First-principles data

PBEsol gives BaPt4Cd (F-43m) (-2% biaxial strain in the (001) plane) a density of states within about 0.2 eV of the Fermi level of 0.728 states/eV per atom, an energy relative to the unstrained cell of 10.04 meV/atom and a mean in-plane stress, positive in tension of -4.415 GPa.